DFT results

a-InGaZnO4 at a low density of 5.53 g/cm³, O atom (of a hydroxyl; neighbours In at 2.13 Å (which has 4 O), In at 2.25 Å (6 O), In at 2.40 Å (6 O); H at 0.978 Å; 0.98 Å from the defect) at an O vacancy holding two H (charge +2; as one H on metal and a hydroxyl; the missing O was bonded to 2 In and 2 Zn; nearest metals In at 1.9 Å, In at 2.1 Å, Zn at 2.4 Å, Zn at 3.1 Å and Ga at 3.6 Å) by HSE06 on r2SCAN geometries (remark: such values missed their lab check; a learned potential made the glass) → ¹⁷O C_Q -5.98 MHz, electric field gradient asymmetry parameter 0.42
α-cristobalite SiO2(101) slab terminated by 4.9 single Si–OH groups per nm² of surface, etch step (*O)3Hf(OH) + HCl(g) → (*O)3HfCl + H2O(g) (HCl replacing OH; Hf in place of the reacting Si atom), 1.63 nm² surface cell by HSE06-D3(BJ)//r2SCAN+rVV10 (remark: r2SCAN+rVV10 missed its lab check on barriers; a higher saddle may lie on the way; the saddle covers only a later part of the step; the saddle covers only part of the step) → E(TS) − E(adsorbed products) 0.11 eV